First-principles data

Formula, System, Functional, Remark, Mean polar off-centring of barium along the a axis [Å], Mean Ba polar displacement along the b axis [Å], Site-averaged Ba polar displacement δc [Å]
"rs-BaO (16-f.u. supercell, 1 Ba replaced with Ca)", "space group R3m, zero stress, pseudocubic axes with a ≤ b ≤ c", PBEsol, not checked against measurements; includes local shifts around the defects, 0.048, 0.048, 0.048